First-principles data

PBEsol ΔSCF on r2SCAN+rVV10 geometries predicts that a Cl atom (in CH3AlCl; bonded to Al, and to Zr of the surface) of the adsorbed product of the step O-H* + AlMe2Cl → O-AlMeCl* + CH4 on surface-hydroxylated m-ZrO2(-111) (4.5 OH_br/nm²) (coverage = 0.75/nm2) (remark: its lab check passed, but had no case like this; the product may have lower forms) has a core-level Cl 2p3/2 binding energy (from the vacuum level of the adsorbate-free surface, calibrated to one measured line) of 204.01 eV. r2SCAN+rVV10 gives SiH2Cl2 adsorbed on hydroxylated MgO(111), with 13.1 bridging OH per nm² (coverage 1.09 per nm², intact) (remark: at best metastable, as a reacted form is lower in r2SCAN+rVV10; a bond of the surface opens) a deformation energy of the surface of 1.74 eV, a deformation energy of the adsorbate of 3.31 eV, an interaction energy of the deformed adsorbate and surface of -5.88 eV, a nonlocal dispersion term of the adsorption energy of -0.29 eV, a zero-point energy change on adsorption of 0.04 eV and a highest harmonic wavenumber of the adsorbate of 2280 cm-1. PBEsol gives the band of the symmetric C-H stretch of CH2 bonded to C and Rh (mixed with the antisymmetric C-H stretch of CH3 bonded to C; symmetric C-H stretch of CH3 bonded to C; one mode per cell) at the reacting site after the step ZnEt2 → ZnEt* + Et* on clean Rh(111) (cell area 1.0 nm²) (remark: the product may have lower forms) a mean length of the stretching bonds of 1.105 Å. HSE06 gives the Sn_Hf-Ti_Hf complex in monoclinic HfO2 (charge -1, spin 1/2, about C1 symmetry, nucleus: O with 3 Hf at 2.11 to 2.22 Å and 1 Ti at 2.19 Å, 2.19 Å from the atom with the most spin) an isotropic ¹⁷O hyperfine coupling a of 1.41 MHz, an axial ¹⁷O hyperfine coupling b (A∥ = a + 2b) of -1.73 MHz and a net spin on the atom (in its Voronoi cell) of 0.012 electrons.